Simulation summary

Crystal; Space group; System; Theory; Result
KSrNb2O6; P4/mmm; -; r2SCAN+rVV10; net spin moment 0.0 μB/atom
LaCuAl6; P4/mmm; -; r2SCAN; "300 K resistivity of 8-nm-wide square nanowires from r2SCAN, corrected for spin-orbit interaction where applicable 44.0 μΩ·cm; Drude relaxation time at 300 K (r2SCAN, with any spin-orbit correction) 15.7 fs; r2SCAN Ziman electron-phonon resistivity at 77 K, SOC-corrected where applicable 3.59 μΩ·cm; bare plasma frequency from the r2SCAN functional, after any correction for spin-orbit effects 3.69 eV; temperature coefficient of the phonon-limited resistivity at 300 K 0.372 % per K; ρ_max/ρ_min over directions (r2SCAN, SOC-corrected where applicable) 1.64"
Ga2SiSe; I-42d; -; HSE06; calculated minimum direct band gap 1.86 eV
ScPt8P2; C2/m; -; r2SCAN; cell volume per atom 16 Å³/atom
PtSnTe; Pca2_1; -; r2SCAN; "density ρ 10.45 g/cm³; formation energy with respect to competing phases -93 meV per atom; cohesive energy per atom 4.30 eV/atom"
YbNi4Cd; F-43m; -; r2SCAN; calculated band-gap energy 0.0 eV
ScAsS3; P2_1/m; -; Boltzmann equation in r2SCAN+D4; "relative coherence contribution to the lattice thermal conductivity at 300 K (BTE, r2SCAN) 3.36 %; κ_l,avg (300 K, phonon BTE, r2SCAN) 5.66 W/mK; mean relative phonon linewidth at 300 K (dispersion-corrected r2SCAN) 1.9 %; κ_lat along the lowest-conductivity axis (T = 300 K, BTE, r²SCAN) 1.36 W/mK; κ_L,max/κ_L,min (r2SCAN+vdW, 300 K) 7.2"
Ti6Ga2O; Fm-3m; -; r2SCAN; "density ρ 5.55 g/cm³; formation energy with respect to competing phases 27 meV per atom; cohesive energy per atom 5.01 eV/atom"
Zr5Ge2Te4; R-3m; -; PBEsol; electron-phonon resistivity at 300 K 86 μΩ·cm
HfTeSe4; P2/m; -; derived from AMSET without the carriers' screening of phonons (r2SCAN's bands fitted to HSE06's, with spin-orbit coupling), and from the phonons' Boltzmann equation (r2SCAN+rVV10); dimensionless figure of merit at 300 K, optimised over hole concentration, using the computed phonon thermal conductivity 0.0492
ordered AlSb0.5P0.5; P-4m2; -; HSEsol; "clamped-ion dielectric permittivity ε(∞) 8.80; lowest zone-center optical phonon frequency 103 cm-1; maximum phonon frequency ω_max at Γ (with NAC) 434 cm-1"
SrLa2Te4; I-42d; -; r2SCAN; net spin moment 0.0 μB/atom
Lu2TeO6; P4_2/mnm; -; HSE06; calculated band-gap energy 4.6 eV
MgCd2Te3; Cc; -; HSE06 with independent particles; "HSE06 high-frequency dielectric constant in the independent-particle approximation 6.06; optical absorption coefficient at 248 nm (HSE06 bands) 77.93 per μm"
YAu2Si2; I4/mmm; -; r2SCAN; net spin moment 0.0 μB/atom
CaCr4C4; I4/m; wavelength: 555, thickness: 200; PBEsol; "plasma energy (minimum over polarisation directions) 2.04 eV; second-largest principal plasma energy ħω_p as a fraction of the largest 0.76; reflectance at 555 nm 48 %; −ε_1/ε_2 at 555 nm 0.00; L* value 74.4; CIE a* -6"
ordered Ga0.5Al0.5Sb; R3m; -; r2SCAN with independent particles and HSE06's gap, at long wavelengths; "independent-particle birefringence Δn in the long-wavelength limit 0.022; index of refraction n(λ → ∞) at the independent-particle level 3.42"
NiSi3P4; I-42m; -; r2SCAN+rVV10; calculated band-gap energy 0.4 eV
SrPd4Sb2; I4/mcm; -; r2SCAN+rVV10; "density ρ 8.91 g/cm³; formation energy with respect to competing phases 35 meV per atom; cohesive energy per atom 4.26 eV/atom; N(E_F) 0.44 per eV per atom"
SmNi4As2; P4_2/mnm; (210) facet, no spin; r2SCAN; vacuum work function 3.5 eV
Ca2Bi2O2Se3; C2/m; -; HSE06; calculated minimum direct band gap 1.54 eV
Sr2Si3O8; P2_1/c; -; r2SCAN0; "clamped-ion dielectric permittivity ε(∞) 2.48; lowest zone-center optical phonon frequency 43 cm-1; maximum phonon frequency ω_max at Γ (with NAC) 1204 cm-1"
BaCu2GeSe4; P3_121; -; r2SCAN+rVV10; formation enthalpy -0.8 eV/atom
Ac2Hg5; Ibam; -; r2SCAN, from the optical spectrum; conduction-electron plasma energy 3.12 eV